## trigonal U2AsN2 (11-20) surface in #164, 7.6 Å film
PBEsol results
mean nearest-neighbour distance: 2.286 angstrom
film thickness measured between the outermost atomic centers: 5.778 angstrom
minimum interatomic distance: 2.127 angstrom

## monoclinic Mo3W2Nb2 in #12
r²SCAN+SOC results
remark: doubtful: it includes the strain energy of another functional's geometry
E_f: -0.07 eV per atom

## monoclinic BiAgBaTe3 (010) surface in #11, 6.8 Å film
HSE06 results
E_vac − E_CBM: 3.45 eV

## Ba2Ag2Cu2Se3S in Cm
BEEF-vdW results
conduction-band effective mass: 0.25 m_e

## TiTaSn, (001) film, about 7 Å thick, with Sb for the outermost Sn
LDA results
density of electronic states g(E) within roughly 0.2 eV on either side of the Fermi level: 0.746 states/eV per atom

## tetragonal Zn5SeTe4 (100) surface in #119, 4.2 Å film
HISS results
E_vac − E_CBM: 3.00 eV

## orthorhombic GaAu4La2Si3 in #21
r2SCAN results
unit-cell parameter a: 6.182 angstrom
lattice parameter b: 6.188 angstrom
unit-cell parameter c: 10.41 angstrom

## Pb3CdSSe3 in Cm, (010) surface, 4.2 Å film
HSE06 results
mean nearest-neighbour distance: 2.705 angstrom
film thickness measured between the outermost atomic centers: 2.678 angstrom
minimum interatomic distance: 2.551 angstrom

## orthorhombic Ag5IrCa6 in #65
N12 results
remark: doubtful: it includes the strain energy of another functional's geometry
E_f: -0.17 eV per atom

## monoclinic Ga3InSe3S in #6
rev-vdW-DF2 results
V/N: 25.3 Å³ per atom

## tetragonal AgPd14Sc in #123, neutral palladium vacancy defect (Vac_Pd) (site 4 of 5), 32-atom cell, from the pure elements
PET-OMAD-S (machine-learned potential) results
ΔEf: 1.32 eV

## hexagonal Zr2Hf in #191, neutral zirconium vacancy defect (Vac_Zr), 36-atom cell
r²SCAN+SOC results
density of electronic states g(E) within roughly 0.4 eV on either side of the Fermi level: 0.959 states/eV per atom

## cubic PdRuAs in #216, substitutional germanium on the arsenic site (Ge_As), 1 in 16
LDA results
remark: doubtful: it includes the strain energy of another functional's geometry
energy of substitution: 0.04 eV

## orthorhombic PtSc3C in #74, neutral antisite platinum on the scandium sublattice (Pt_Sc) (15-fold site), 30-atom cell
PBEsol results
density of electronic states g(E) within roughly 0.4 eV on either side of the Fermi level: 0.699 states/eV per atom

## PtPdNi2 in R-3m, (11-20) surface, 8.0 Å film
WC results
work function: 4.74 eV

## rhombohedral Bi2PtSe (11-20) surface in #166, 5.9 Å film
HISS results
theoretical Eg: 0.00 eV

## rhombohedral CsBrF6 in #166
r²SCAN-L results
remark: doubtful: it includes the strain energy of another functional's geometry
E_f: -1.52 eV per atom

## orthorhombic SnPtNb14 in #65, substitutional zirconium on the niobium site (Zr_Nb) (site 6 of 6), 3.57% Zr
HSE06 results
density of electronic states g(E) within roughly 0.4 eV on either side of the Fermi level: 0.808 states/eV per atom

## B2 CoSc
PBEsol+SOC results
remark: doubtful: the moment doesn't fit the electron count, so bands are partly filled on this k-mesh
largest local magnetic moment (spin contribution): 0.277 Bohr magnetons
largest orbital moment magnitude on any atom: 0.012 Bohr magnetons

## Sr3Ca5 in R-3m, (11-20) surface, 10.0 Å film
TM results
work function: 2.75 eV

## trigonal Cu2LaSrSb2 (11-20) surface in #164, 6.6 Å film
r²SCAN+SOC results
work function: 3.29 eV

## ZrGe in Pnma, (001) surface, 8.1 Å film
r2SCAN results
density of electronic states g(E) within roughly 0.2 eV on either side of the Fermi level: 0.525 states/eV per atom

## orthorhombic Ag3W5 in #71
LDA results
remark: doubtful: it includes the strain energy of another functional's geometry
E_f: 0.60 eV per atom

## orthorhombic AlZn2Au2 (110) surface in #36, 12.5 Å film
PBEsol results
density of electronic states g(E) within roughly 0.2 eV on either side of the Fermi level: 0.258 states/eV per atom